First-principles data

DFT-r2SCAN gives Sr3Ag2Zn2Sb4 in P-3m1 a mass density of 5.860 g/cm³, an average distance from each atom to its closest neighbor of 2.921 Å, a lattice parameter a of 4.689 Å, a length of lattice vector c of 16.32 Å and an average distance from the Sb site to its first coordination shell of 2.750 Å.
DFT-r2SCAN gives Li$_2$CdSiS$_2$Se$_2$ in Pm, no. 6 a mass density of 3.531 g/cm³, an average distance from each atom to its closest neighbor of 2.298 Å, a lattice parameter a of 6.873 Å, a b lattice parameter of 7.940 Å, a length of lattice vector c of 6.880 Å and an interaxial angle β in the conventional cell of 109.5 deg.
DFT-HSE06 gives CsLaSeTe in R3m, no. 160 a mass density of 4.997 g/cm³, an average distance from each atom to its closest neighbor of 3.267 Å, a lattice parameter a of 4.608 Å, a length of lattice vector c of 25.93 Å and a ⟨d⟩ from the Se site to its 3 NNs of 3.056 Å.
DFT-PBEsol gives AlS (aluminium monosulfide) in Pnnm, no. 58 a mass density of 2.171 g/cm³, an average distance from each atom to its closest neighbor of 2.298 Å, a lattice parameter a of 5.380 Å, a b lattice parameter of 9.328 Å, a length of lattice vector c of 3.599 Å and a ⟨d⟩ from the Al site to its 4 NNs of 2.376 Å.
r2SCAN+D3(BJ) predicts that TiMo$_2$S$_4$Te$_2$ in P3m1, no. 156 has a mass density of 5.435 g/cm³, an average distance from each atom to its closest neighbor of 2.523 Å, a lattice parameter a of 3.327 Å, a length of lattice vector c of 19.87 Å and a ⟨d⟩ from the Ti site to its 6 NNs of 2.434 Å.
rev-vdW-DF2 predicts that AgBi in Pmma, no. 51 has a mass density of 10.65 g/cm³, an average distance from each atom to its closest neighbor of 2.923 Å, a lattice parameter a of 5.716 Å, a b lattice parameter of 4.525 Å, a length of lattice vector c of 7.639 Å and an average distance from the Ag site to its first coordination shell of 3.064 Å.
DFT-HSE06 gives Cs$_3$TaSe$_4$ in I$\bar{4}$2m, no. 121 a mass density of 3.619 g/cm³, an average distance from each atom to its closest neighbor of 2.842 Å, a lattice parameter a of 7.626 Å, a length of lattice vector c of 14.13 Å and an average distance from the Se site to its first coordination shell of 2.396 Å.
DFT-PBEsol predicts that Nb$_6$Pt$_7$ in R$\bar{3}$m, no. 166 has a mass density of 15.02 g/cm³, an average distance from each atom to its closest neighbor of 2.663 Å, a lattice parameter a of 5.189 Å, a length of lattice vector c of 27.36 Å and an average distance from the Nb site to its first coordination shell of 3.030 Å.
DFT-r2SCAN gives AgAlTe$_2$ (silver aluminium telluride) in Pmn2$_1$, no. 31 a mass density of 5.224 g/cm³ and an average distance from each atom to its closest neighbor of 2.614 Å.
DFT-r2SCAN predicts that In$_5$PAs$_3$Sb in Imm2, no. 44 has a mass density of 5.414 g/cm³, an average distance from each atom to its closest neighbor of 2.649 Å, a lattice parameter a of 4.359 Å, a b lattice parameter of 4.359 Å, a length of lattice vector c of 30.72 Å and a ⟨d⟩ from the In site to its 4 NNs of 2.668 Å.
DFT-r2SCAN predicts that Sc$_2$RuAu in Pm$\bar{3}$m, no. 221 has a mass density of 9.055 g/cm³, an average distance from each atom to its closest neighbor of 2.800 Å and a lattice parameter a of 6.578 Å.
DFT-r2SCAN gives Zr$_7$Cr$_6$ in R$\bar{3}$m, no. 166 a mass density of 7.096 g/cm³, an average distance from each atom to its closest neighbor of 2.668 Å, a lattice parameter a of 5.062 Å, a length of lattice vector c of 30.07 Å and an average distance from the Zr site to its first coordination shell of 3.052 Å.
DFT-PBEsol predicts that PbOsF$_6$ in R$\bar{3}$m, no. 166 has a mass density of 7.778 g/cm³, an average distance from each atom to its closest neighbor of 2.037 Å, a lattice parameter a of 7.284 Å, a length of lattice vector c of 7.129 Å and a ⟨d⟩ from the Pb site to its 12 NNs of 2.739 Å.
DFT-r2SCAN gives Sc$_4$ZrN in C2/c, no. 15 a mass density of 3.901 g/cm³, an average distance from each atom to its closest neighbor of 2.384 Å, a lattice parameter a of 14.55 Å, a b lattice parameter of 5.691 Å, a length of lattice vector c of 6.100 Å and an interaxial angle β in the conventional cell of 106.0 deg.
DFT-PBEsol gives FeGa$_6$Ge$_2$ in P$\bar{6}$2m, no. 189 a mass density of 7.031 g/cm³, an average distance from each atom to its closest neighbor of 2.507 Å, a lattice parameter a of 6.844 Å, a length of lattice vector c of 3.606 Å and an average distance from the Ga site to its first coordination shell of 2.712 Å.
DFT-r2SCAN predicts that Au$_5$Ag$_4$Sn in P3m1, no. 156 has a mass density of 12.56 g/cm³, an average distance from each atom to its closest neighbor of 2.746 Å, a lattice parameter a of 4.542 Å, a length of lattice vector c of 11.36 Å and a ⟨d⟩ from the Sn site to its 11 NNs of 2.954 Å.
DFT-r2SCAN gives Ta$_4$CoAl$_3$ in Cm, no. 8 a mass density of 11.03 g/cm³, an average distance from each atom to its closest neighbor of 2.730 Å, a lattice parameter a of 9.692 Å, a b lattice parameter of 3.591 Å, a length of lattice vector c of 8.462 Å and an interaxial angle β in the conventional cell of 118.0 deg.
DFT-HSE06 gives Ca$_2$GeSb$_2$ in Cmc2$_1$, no. 36 a mass density of 4.508 g/cm³, an average distance from each atom to its closest neighbor of 2.896 Å, a lattice parameter a of 4.258 Å, a b lattice parameter of 20.65 Å, a length of lattice vector c of 6.640 Å and an average distance from the Sb site to its first coordination shell of 2.739 Å.
DFT-r2SCAN predicts that LaCu$_2$BiO$_2$Te$_2$ in Cmm2, no. 35 (Cmm2-ordered) has a mass density of 7.898 g/cm³, an average distance from each atom to its closest neighbor of 2.490 Å, a lattice parameter a of 5.802 Å, a b lattice parameter of 17.44 Å and a length of lattice vector c of 9.504 Å.
DFT-r2SCAN gives TiInSn in Cmcm, no. 63 a mass density of 7.506 g/cm³, an average distance from each atom to its closest neighbor of 2.898 Å, a lattice parameter a of 4.074 Å, a b lattice parameter of 14.91 Å, a length of lattice vector c of 4.099 Å and a ⟨d⟩ from the Ti site to its 12 NNs of 3.101 Å.
DFT-HSE06 gives ordered Ba$_{0.25}$Ca$_{0.75}$Se in I4/mmm, no. 139 a mass density of 4.086 g/cm³, an average distance from each atom to its closest neighbor of 3.020 Å, a lattice parameter a of 6.175 Å and a length of lattice vector c of 24.45 Å.
DFT-PBEsol predicts that Mg$_2$Co$_{10}$As$_3$P in C2, no. 5 has a mass density of 7.514 g/cm³, an average distance from each atom to its closest neighbor of 2.296 Å, a lattice parameter a of 7.264 Å, a b lattice parameter of 9.230 Å, a length of lattice vector c of 6.619 Å and an interaxial angle β in the conventional cell of 117.1 deg.
DFT-PBEsol predicts that LaCoPb in P4/nmm, no. 129 has a mass density of 9.331 g/cm³, an average distance from each atom to its closest neighbor of 2.803 Å, a lattice parameter a of 4.558 Å, a length of lattice vector c of 6.938 Å and a ⟨d⟩ from the Pb site to its 4 NNs of 2.694 Å.
DFT-PBEsol gives LuZrSbO6 in P312 a mass density of 6.911 g/cm³, an average distance from each atom to its closest neighbor of 2.042 Å, a lattice parameter a of 5.337 Å, a length of lattice vector c of 4.714 Å and a ⟨d⟩ from the Lu site to its 6 NNs of 2.258 Å.
rev-vdW-DF2 gives WV$_2$S$_2$Se$_4$ in P3m1, no. 156 (antiferromagnetic order between adjacent (11$\bar{2}$0) planes) a mass density of 6.237 g/cm³ and an average distance from each atom to its closest neighbor of 2.458 Å.
DFT-PBEsol gives UAg2Si2 in I4/mmm a mass density of 9.601 g/cm³, an average distance from each atom to its closest neighbor of 2.551 Å, a lattice parameter a of 4.019 Å, a length of lattice vector c of 10.92 Å and a ⟨d⟩ from the Ag site to its 4 NNs of 2.561 Å.
DFT-r2SCAN predicts that PtZn$_8$ in I4/mmm, no. 139 has a mass density of 9.434 g/cm³, an average distance from each atom to its closest neighbor of 2.697 Å, a lattice parameter a of 8.169 Å, a length of lattice vector c of 3.788 Å and a ⟨d⟩ from the Zn site to its 12 NNs of 2.708 Å.
DFT-HSE06 predicts that TlTaF$_6$ in R$\bar{3}$m, no. 166 has a mass density of 5.454 g/cm³, an average distance from each atom to its closest neighbor of 2.076 Å, a lattice parameter a of 5.723 Å and a ⟨d⟩ from the Tl site to its 12 NNs of 3.264 Å.
DFT-r2SCAN predicts that Ge$_3$Sn$_3$Se$_4$Te$_2$ in C2/m, no. 12 has a mass density of 5.859 g/cm³, an average distance from each atom to its closest neighbor of 2.835 Å, a lattice parameter a of 13.34 Å, a b lattice parameter of 5.999 Å, a length of lattice vector c of 8.481 Å and an interaxial angle β in the conventional cell of 106.9 deg.
DFT-r2SCAN predicts that AgCd$_2$GaS$_4$ in Pm, no. 6 has a mass density of 4.634 g/cm³, an average distance from each atom to its closest neighbor of 2.375 Å, a lattice parameter a of 6.689 Å, a b lattice parameter of 3.981 Å, a length of lattice vector c of 7.141 Å and an interaxial angle β in the conventional cell of 90.67 deg. In experiments on AgCd2GaS4 (orthorhombic), the density is 4.7557 g/cm³ (X-ray density from lattice parameters).
DFT-r2SCAN gives Li$_4$IrAuIn$_2$ in P$\bar{6}$m2, no. 187 a mass density of 7.476 g/cm³, an average distance from each atom to its closest neighbor of 2.566 Å, a lattice parameter a of 4.635 Å, a length of lattice vector c of 7.720 Å and a ⟨d⟩ from the Li site to its 11 NNs of 2.900 Å.
DFT-r2SCAN predicts that In$_2$Ga$_3$AlAs$_6$ in P1, no. 1 (C2 ordering, 43% unlike pairs) has a mass density of 5.160 g/cm³ and an average distance from each atom to its closest neighbor of 2.491 Å.